DFT results

Ti4CdAlC2 [P-6m2], -0.8% biaxial strain in the (10-10) plane
functional: DFT (PBEsol)
electronic density of states near the Fermi level (within about 0.2 eV): 0.527 states/eV per atom
strain energy Es: 1.725 meV atom⁻¹
average in-plane normal stress (+ tensile, − compressive): -2.425 GPa